isolated slab with 8 metal-atom layers built from bulk ferroelectric Pca21 HfO2 in the (001) orientation, polar axis c, 1×2 cell, with 1 × (O²⁻ added on the positive face and O²⁻ taken off on the negative face) per 52 Å² cell
functional: r2SCAN+rVV10
remark: not checked against measurements
effective coordination number in cation layer 7 (counted from the polarization's positive face): 6.7
effective coordination number in cation layer 8 (counted from the polarization's positive face): 5.2

isolated Ga⁰–Ru⁰ atom pair, lowest electronic state found, classical scattering by the repulsive part of the potential, by centre-of-mass energy
functional: scalar-relativistic PBE0
remark: not checked against measurements
momentum-transfer cross section (at 100 eV): 4.23 Å²
momentum-transfer cross section (at 300 eV): 2.66 Å²
momentum-transfer cross section (at 1000 eV): 1.45 Å²
momentum-transfer cross section (at 3000 eV): 0.790 Å²